Computed values

Within r2SCAN ΔSCF on r2SCAN+rVV10 geometries, an F atom (bonded to 2 Zn of the surface) of reacted NF3 (split into FN (on O) and 2 × F (on Zn)) on bare wurtzite ZnO(101̄0) surface (coverage 0.75 per nm²) (remark: its lab check passed, but had no case like this; other products may be lower) is found to have a core-level F 1s binding energy (from the vacuum level of the adsorbate-free surface, calibrated to one measured line) of 688.95 eV.
Within HSE06 ΔSCF on r2SCAN+rVV10 geometries, an F atom (bonded to Hf of the surface) of reacted TaF5 (split into F4Ta (on Hf and O) and F (on Hf)) on clean monoclinic HfO₂(1̄11) slab (coverage 0.76 per nm²) (remark: its lab check passed, but had no case like this; other products may be lower) is found to have a core-level F 1s binding energy (from the vacuum level of the adsorbate-free surface, calibrated to one measured line) of 689.10 eV.